Computed values

## Cl/Si(100)-(2×1) with Cl-Si-Si-Cl dimers, etch step ClF(g) → Cl (on the site's neighbour Si and a further Si) + F (on the site's own Si), with the surface's Si-Si parted, and Si-Cl formed (the first reaction of ClF near the Si-Si dimer bond of (*Si)2(*SiCl)SiCl), cell area 1.18 nm²
HSE06-D3(BJ)//r2SCAN+rVV10 results
remark: not checked against measurements
reactant adsorption energy (negative if bound): -0.17 eV

## hydroxylated α-Al2O3(0001), with 15.3 bridging OH per nm², reaction O-AlEt2* + O3 → O-AlEt(OOOEt)* (oxidant's insertion; following O-H* + AlEt3 → O-AlEt2* + C2H6; the grafted Al is bonded to one O and one OH of the surface), 1.37 nm² cell
ωB97M-V//r2SCAN+rVV10 results
remark: not checked against measurements; an electron probably moves on adsorption; the surface has already gained unpaired spins
adsorption energy before reaction (negative if bound): -1.59 eV